Ba8AgP5 (P21/m) by r2SCAN+rVV10 => lattice thermal conductivity along the most conductive direction at 300 K (BTE, r2SCAN) 0.95 W/m-K
rhombohedral B6TeO12 (R-3, No. 148), temperature: 300 by r²SCAN => lattice thermal conductivity along the most conductive direction at 300 K (BTE, r2SCAN) 4.90 W/m-K, mean κ_lat at 300 K with no phonon–isotope scattering (r2SCAN phonon BTE) 4.84 W/m-K, four-phonon contribution to the total scattering rate of heat-carrying phonons at 300 K (BTE, r2SCAN) 19.3 %, MFP below which phonons contribute 50% of κ_lat at 300 K (r²SCAN, BTE) 26.7 nm, a-axis lattice thermal conductivity at 300 K (r2SCAN, phonon BTE) 4.73 W/m-K, BTE-calculated b-direction phonon thermal conductivity κph at 300 K in r2SCAN 4.73 W/m-K
Sn3TeSe2 (Pnma), temperature: 300 by r2SCAN+rVV10 => lattice thermal conductivity along the most conductive direction at 300 K (BTE, r2SCAN) 1.60 W/m-K, mean κ_lat at 300 K with no phonon–isotope scattering (r2SCAN phonon BTE) 1.09 W/m-K, four-phonon contribution to the total scattering rate of heat-carrying phonons at 300 K (BTE, r2SCAN) 12.7 %, MFP below which phonons contribute 50% of κ_lat at 300 K (r²SCAN, BTE) 16.5 nm, a-axis lattice thermal conductivity at 300 K (r2SCAN, phonon BTE) 0.70 W/m-K, BTE-calculated b-direction phonon thermal conductivity κph at 300 K in r2SCAN 1.60 W/m-K
rhombohedral ordered In0.5Al0.5F3 (R-3, No. 148), temperature: 300 by r²SCAN => lattice thermal conductivity along the most conductive direction at 300 K (BTE, r2SCAN) 7.75 W/m-K, mean κ_lat at 300 K with no phonon–isotope scattering (r2SCAN phonon BTE) 6.15 W/m-K, four-phonon contribution to the total scattering rate of heat-carrying phonons at 300 K (BTE, r2SCAN) 10.4 %, MFP below which phonons contribute 50% of κ_lat at 300 K (r²SCAN, BTE) 28.5 nm, a-axis lattice thermal conductivity at 300 K (r2SCAN, phonon BTE) 5.35 W/m-K, BTE-calculated b-direction phonon thermal conductivity κph at 300 K in r2SCAN 5.35 W/m-K